{"compound": "monoclinic HfO2", "space_group": "P21/c", "system": "Ca on Hf's site next to F on O's site, charge -1, on the O site with 3 Hf at 2.04 to 2.14 Å, atom: Ca with 6 O at 2.19 to 2.38 Å and 1 F at 2.24 Å, part of the defect", "method": "r²SCAN ΔSCF", "remark": "such values missed their lab check, which had only other elements", "Ca 2p binding energy minus that of calcium substituting for hafnium in charge state -2 [eV]": 0.52, "initial-state contribution to the Ca 2p core-level shift relative to substitutional Ca on the Hf site in charge state -2 [eV]": 0.46, "core-hole screening contribution to the Ca 2p binding-energy shift with respect to substitutional Ca_Hf with charge -2 [eV]": 0.06}
{"compound": "alpha-Al2O3", "space_group": "R-3c", "system": "complex of Ca on the Al site and Ga on the Al site, charge -1, atom: Ca with 6 O at 2.08 to 2.29 Å, part of the defect", "method": "HSE06 ΔSCF on r²SCAN geometries", "remark": "such values missed their lab check, which had only other elements", "Ca 2p binding energy minus that of calcium substituting for aluminum in charge state -1 [eV]": 0.03}
{"compound": "monoclinic Ga2O3", "system": "complex of Ca on the Ga site and Hf on the Ga site, charge 0, on the Ga site with 6 O at 1.94 to 2.07 Å, atom: Ca with 6 O at 2.16 to 2.35 Å, part of the defect", "method": "PBEsol ΔSCF on r²SCAN geometries", "remark": "such values missed their lab check, which had only other elements", "Ca 2p binding energy minus that of calcium substituting for gallium in charge state -1 [eV]": 0.48}